Simulation summary

According to DFT-r2SCAN, scheelite HfGeO<sub>4</sub> has a B/G of 2.29, a longitudinal sound velocity of 6.68 km/s, a transverse wave speed c<sub>T</sub> of 3.51 km/s, a mean sound velocity v<sub>m</sub> of 3.93 km/s, a characteristic Debye temperature Θ of 537 K and a κ<sub>min</sub> of 1.6 W/m-K.
At the r²SCAN+rVV10 level, rhombohedral ScBi<sub>3</sub>S<sub>6</sub> (R-3) shows a B/G of 3.48, a longitudinal sound velocity of 3.74 km/s, a transverse wave speed c<sub>T</sub> of 1.71 km/s, a mean sound velocity v<sub>m</sub> of 1.92 km/s, a characteristic Debye temperature Θ of 193 K and a κ<sub>min</sub> of 0.45 W/m-K.